{"compound": "Si: silicon with 1 B and 1 H added, and 3 Si removed, structure 9c27ce", "method": "PBEsol", "energy relative to the starting structure [eV]": -1.61}